Within PBEsol, Al₃GaInP₅ (Imm2) is found to have a lowest Γ-point phonon frequency excluding acoustic modes (imaginary reported as negative) of 63.67 cm^-1.

RuCrMo₂N₄ (P3m1) was studied in SevenNet-0 (machine-learned potential), where its lowest Γ-point phonon frequency excluding acoustic modes (imaginary reported as negative) equals 52.21 cm^-1.

Within PBEsol, CuAsSe₂ (Pna2₁) is found to have a lowest Γ-point phonon frequency excluding acoustic modes (imaginary reported as negative) of 40.46 cm^-1.

CoZrSi (P2₁/m) was studied in PBEsol, where its lowest Γ-point phonon frequency excluding acoustic modes (imaginary reported as negative) equals 101.5 cm^-1.

Within PBEsol, W₂Ta₂C₃Si (C2/m) is found to have a lowest Γ-point phonon frequency excluding acoustic modes (imaginary reported as negative) of -48.44 cm^-1.

Cu₃Ni₂Mg (R3̄m) was studied in EAM (force field) (remark: doubtful: it relaxed to a cell whose proportions differ from the given one's by over 8%), where its lowest Γ-point phonon frequency excluding acoustic modes (imaginary reported as negative) equals 47.15 cm^-1.

CrCoP₂ (Pmc2₁) was studied in PBEsol, where its lowest Γ-point phonon frequency excluding acoustic modes (imaginary reported as negative) equals 185.5 cm^-1.

PdPt₂Si₄ (R3̄m) was studied in MACE-MPA-0 (machine-learned potential), where its lowest Γ-point phonon frequency excluding acoustic modes (imaginary reported as negative) equals 56.05 cm^-1.

Within PET-OMat-S (machine-learned potential), RhIr₂La₄ (C2/m) is found to have a lowest Γ-point phonon frequency excluding acoustic modes (imaginary reported as negative) of 40.35 cm^-1.

Within PBEsol, Ni₂PdCo₂ (I4/mmm) is found to have a lowest Γ-point phonon frequency excluding acoustic modes (imaginary reported as negative) of 115.4 cm^-1.

Within MACE-MPA-0 (machine-learned potential), Co₂YBGe (I4mm) is found to have a lowest Γ-point phonon frequency excluding acoustic modes (imaginary reported as negative) of 136.1 cm^-1.

La₃CSb (P6₃/mmc) was studied in PBEsol, where its lowest Γ-point phonon frequency excluding acoustic modes (imaginary reported as negative) equals 62.44 cm^-1.

GaZn₂Au (P4/mmm) was studied in PET-MAD-S 1.6 (machine-learned potential), where its lowest Γ-point phonon frequency excluding acoustic modes (imaginary reported as negative) equals 53.26 cm^-1.

Within PBEsol, In₅Ni₂Zr (I4/mmm) is found to have a lowest Γ-point phonon frequency excluding acoustic modes (imaginary reported as negative) of 73.11 cm^-1.

RhWV₂ (P4/mmm) was studied in PBEsol, where its lowest Γ-point phonon frequency excluding acoustic modes (imaginary reported as negative) equals 134.3 cm^-1.

Within MACE-MPA-0 (machine-learned potential), Li2Nb2Se3S (P3m1) is found to have a lowest Γ-point phonon frequency excluding acoustic modes (imaginary reported as negative) of 42.79 cm^-1.

Within PET-OMat-S (machine-learned potential), Cu₇Ag (P4/mmm) is found to have a lowest Γ-point phonon frequency excluding acoustic modes (imaginary reported as negative) of 61.93 cm^-1.

Within MACE-MPA-0 (machine-learned potential), Mo₆Nb₅Ta (Immm) is found to have a lowest Γ-point phonon frequency excluding acoustic modes (imaginary reported as negative) of 122.7 cm^-1.

In₄Ag₅ (P1̄) was studied in PBEsol, where its lowest Γ-point phonon frequency excluding acoustic modes (imaginary reported as negative) equals 43.54 cm^-1.

Within PBEsol, RuPdSrGe₂ (I4̄m2) is found to have a lowest Γ-point phonon frequency excluding acoustic modes (imaginary reported as negative) of 122.7 cm^-1.

Ga₄NiCo₂Ir (R3̄m) was studied in PET-OMat-S (machine-learned potential), where its lowest Γ-point phonon frequency excluding acoustic modes (imaginary reported as negative) equals 76.11 cm^-1.

IrGeP (Pmn2₁) was studied in PET-OMat-S (machine-learned potential), where its lowest Γ-point phonon frequency excluding acoustic modes (imaginary reported as negative) equals 109.1 cm^-1.

Within PET-OMAD-S (machine-learned potential), MgCd3S3Se (Cm) is found to have a lowest Γ-point phonon frequency excluding acoustic modes (imaginary reported as negative) of 38.92 cm^-1.

CrNbP (P6̄2m) was studied in PBEsol, where its lowest Γ-point phonon frequency excluding acoustic modes (imaginary reported as negative) equals 126.1 cm^-1.